DFT results

Compound; Space group; System; Functional; Remark; Result
amorphous Si3N4 with 4.3 NH2 and 4.3 NH per nm²; -; "reaction MoO2Br2 → MoO2Br2* (in which the surface's Si-N bond parts) at a full inhibitor layer of acetic acid (bound by AcOH + NH2* → C2H3O2* + NH3; 4.3 per nm²), less one molecule per cell,, 1.16 nm² cell, gas at 10 Pa"; transition-state theory on optB88-vdW//r2SCAN+rVV10; "not checked against measurements; its edge-sharing tetrahedra may be unusually reactive; one patch of a glass that a learned potential made; the product can fall back, so it assumes a further step that takes 1 s; the slab has a lower form; with estimated vibrations"; "log10 of the net turnover frequency in s⁻¹ at 250 °C, neglecting competing reactions -1.1; log10 of the net turnover frequency in s⁻¹ at 400 °C, neglecting competing reactions -3.8; log10 of the net turnover frequency in s⁻¹ at 550 °C, neglecting competing reactions -5.6"
reduced-density amorphous InGaZnO4 (ρ = 5.53 g cm⁻³); -; "Zn atom (bonded to 4 O; 2.66 Å from the defect) at an O vacancy (charge +2; the missing O was bonded to 1 In and 3 Zn; nearest metals Zn at 2.1 Å, In at 2.2 Å, Zn at 2.7 Å, Zn at 2.8 Å and Ga at 3.3 Å)"; DFT-r2SCAN; "not checked against measurements; a learned potential made the glass; without the cell's charged background, about 0.2 eV higher per unit of positive charge; with the core hole its sign may differ"; "initial-state zinc 1s core-electron binding energy minus its mean value in the film without defects 0.50 eV; initial-state Zn 1s core-level shift (CLS) from the same atom's binding energy in the pristine structure 0.54 eV"
baddeleyite-type hafnium oxide; -; N on the O site neighboring C on the O site (N(O)–C(O)), charge +3, at a 3-fold site of O, C1 symmetry, atom: the defect's C, with 1 N and 2 Hf as neighbours; DFT-r2SCAN; -; "Einstein frequency along the stiffest axis (all other atoms fixed) 1540 1/cm; middle principal Einstein frequency of the atom with the rest of the lattice held fixed 444 1/cm; Einstein wavenumber along the softest principal axis (all other atoms fixed) 309 1/cm"
breakup of the free negative ion WH4⁻ into WH3 and H⁻ fragments; -; -; ωB97M-V//ωB97X-D3(BJ); not checked against measurements; ΔE_diss(0 K) 3.14 eV
gaseous HC3N; -; name: cyanoacetylene; ωB97M-V//ωB97X-D3(BJ); -; energy change on structural relaxation of the cation after vertical ionization -0.13 eV
gas-phase reaction Ge(OiPr)4 + NH3 → Ge(NH2)(OiPr)3 + iPrOH; -; -; r2SCAN-D4//PBE0-D3(BJ); "not checked against measurements; the barrier from the reactants' complex may be much higher"; single-step enthalpy barrier at 298 K from separated reactants 61.2 kJ mol⁻¹
fcc-Cu(111)/O/fcc-Cu(111) with an interfacial O areal density of 45.2 nm⁻²; -; bottom-to-top order, close-packed directions parallel, both leads aligned; PBEsol + Landauer transport; "the same calculation in r2SCAN missed its lab check on sharp joins of pure metals; an idealized interface; its magnetic state is unsure; a lower structure may exist"; "RA_↑ 24.4 fΩ m²; AR_↓ 23.1 fΩ m²"
zincblende aluminum antimonide; -; Si on the Al site (Si(Al)), using elemental reference phases for the atomic chemical potentials; DFT-HSE06; not checked against measurements; "formation energy ΔE_f with the Fermi level at the center of the bandgap 1.44 eV; defect charge state q (E_F at midgap) 1 e; formation energy at the VBM for charge state +1 0.57 eV; formation energy at the VBM for charge state 0 1.99 eV; formation energy at the VBM for charge state -1 3.53 eV"
gas-phase ligand exchange Ir(acac)(cod) + SiH2Cl2 → Ir(cod)Cl + SiH2ClOC(CH3)(CHC(CH3)(O)); -; acac: acetylacetonate, cod: 1,5-cyclooctadiene; PW6B95-D3(BJ)//ωB97X-D3(BJ); not checked against measurements; heat of reaction ΔH at 298 K 73.2 kJ mol⁻¹
the reaction Mo(PhEt)2* + O* → Mo(cyclo[C(CHCH3)CHCHCHCHCH])(PhEt)* + OH* on Mo(321); -; PhEt: ethylbenzene; rev-vdW-DF2; "this method puts whole depositions too far uphill; close to its periodic image, so may depend on the cell's size"; ΔE_r (each adsorbed species calculated separately) 0.02 eV
[Cu(NH3)4]⁺(aq); -; singlet, tetrahedral structure; ωB97M-V/SMD//B3LYP-D4 with 12 explicit outer waters; -; total outer-water charge (IAO) 0.01 e
N2H4 on am-SiO2 with a surface OH concentration of 4.1×10¹⁴ cm⁻²; -; molecular adsorption, coverage 0.69 nm⁻²; r2SCAN+rVV10; "one small patch, and a learned potential made the glass; the surface is metastable, as it has a lower form"; "adsorption-induced deformation energy of the surface 0.25 eV; energy cost of distorting the adsorbate from its free geometry to its adsorbed geometry 0.00 eV; adsorbate-surface interaction energy E_int at the adsorbed geometry -1.39 eV; adsorption energy contribution from nonlocal vdW correlation -0.17 eV; ΔZPVE upon adsorption 0.10 eV; highest harmonic wavenumber of the adsorbate 3549 1/cm"
amorphous In-Ga-Zn oxide (In:Ga:Zn = 4:2:3); -; "O atom (bonded to 2 In, 1 Ga and 1 Zn; 3.88 Å from the defect) at an O vacancy holding one H (charge -1; as H on metal; the missing O was bonded to 3 In; nearest metals In at 1.4 Å, In at 2.1 Å, In at 2.3 Å, Zn at 2.9 Å and Zn at 3.3 Å)"; DFT-r2SCAN; "such values missed their lab check; a learned potential made the glass; it may ionize in a larger cell; metals trap two of the electrons, and in HSE06 such forms are almost never as stable as charge +1"; "C_Q(¹⁷O) -3.17 MHz; η_Q 0.54"
third transition state in the aqueous cleavage of the Si-B bond of Si(OH)3-BH3⁻ (a cluster model of boron-doped silicon) by water; -; "3 further explicit waters, in pure water, direct path with no adduct; at this point: Si-O forms, Si-B breaks and 3 H transfers"; B3LYP-D4/C-PCM; -; "Si–B_LG distance (LG: leaving group) 2.736 angstrom; magnitude of the unstable-mode frequency 131 1/cm; length of the forming Si–O bond 2.436 angstrom; bond angle between the attacking and departing groups 166 deg"
Fe + Ag system (two neutral atoms in free space); -; most stable electronic state found, E = 0 for the dissociated atoms; scalar-relativistic MP2; not checked against measurements; "interatomic potential at 0.3 Å 7853.7 eV; interatomic potential at 0.35 Å 5279.1 eV; interatomic potential at 0.4 Å 3672.1 eV; interatomic potential at 0.45 Å 2637.4 eV; interatomic potential at 0.5 Å 1943.5 eV; interatomic potential at 0.6 Å 1034.2 eV"
aluminum (110); Fm-3m, no. 225; 15.5 Å slab model cleaved across an interlayer gap of 1.41 Å, relaxed with (1×1) periodicity, Al atom nearest the vacuum; DFT-r2SCAN; -; "vertical shift from the bulk lattice site (positive towards the vacuum) -0.10 angstrom; lateral atomic relaxation from the bulk-truncated position 0.00 angstrom; QTAIM atomic charge -0.07 e; minimum Al-Al distance 2.75 angstrom"